Compound  Space group  Case  Functional  Result
MgO2  Pa-3  -3% uniaxial strain along [001]  r2SCAN  strain energy 6.531 meV/atom; uniaxial stress (tension positive) -7.512 GPa
ordered Cd0.25Zn0.75S  Amm2  biaxially strained by +0.8% in the (001) plane  r2SCAN  strain energy 0.651 meV/atom; average in-plane stress (tensile positive) 0.616 GPa
alpha-MoTe2  -  biaxially strained by -3% in the (0001) plane  BEEF-vdW  strain energy 22.07 meV/atom; average in-plane stress (tensile positive) -4.511 GPa
Cd1 Na2 S1 Te1  P3m1  +2.25% [1-100]/[0001] shear strain  SOGGA  strain energy 0.647 meV/atom; shear stress τ 0.366 GPa
CdI2-type SnSe2  -  [11-20] axis strained uniaxially by +1.5%  r2SCAN+D3(BJ)  strain energy 1.765 meV/atom; uniaxial stress (tension positive) 1.411 GPa
hcp Co  P63/mmc  -2% uniaxial strain along [1-100]  PET-OMat-S (machine-learned potential)  strain energy 3.407 meV/atom; uniaxial stress (tension positive) -5.052 GPa
Pt3 V2 Zn1  P4/mmm  [001] axis strained uniaxially by -0.75%  SevenNet-l3i5 (machine-learned potential)  strain energy 0.344 meV/atom; uniaxial stress (tension positive) -1.046 GPa
β-HgS  F-43m  +2.4% [110]/[001] shear strain  LDA  strain energy 1.062 meV/atom; shear stress τ 0.573 GPa
Lu1 Na1 Po2  R-3m  [11-20] axis strained uniaxially by +2.4%  PBEsol  strain energy 2.733 meV/atom; uniaxial stress (tension positive) 1.131 GPa
Ge1 Si5  I-4m2  uniaxially strained by -3% along [110], zero transverse strain  r2SCAN  strain energy 9.622 meV/atom; uniaxial stress (tension positive) -5.015 GPa
C3 Si5  I-42m  [001] axis strained uniaxially by -1.5%  PBEsol  strain energy 1.941 meV/atom; uniaxial stress (tension positive) -3.204 GPa
ordered Ta0.5Nb0.5As0.5P0.5  Pc  +1.5% biaxial strain parallel to (010), zero out-of-plane strain  SOGGA  strain energy 10.54 meV/atom; average in-plane stress (tensile positive) 6.974 GPa